Calculated properties

Ag7AuCuSn2 (No. 8) by HSE06 hybrid DFT (remark: doubtful: the cell and its end members may not have kept one structure) → energy of mixing from Au8CuSn2 and Ag8CuSn2 in the C2/m structure -9.123 meV/atom
Ag5Au3CuSn2 (No. 8) by PET-OMat-S (machine-learned potential) (remark: doubtful: the cell and its end members may not have kept one structure) → energy of mixing from Au8CuSn2 and Ag8CuSn2 in the C2/m structure 10.56 meV/atom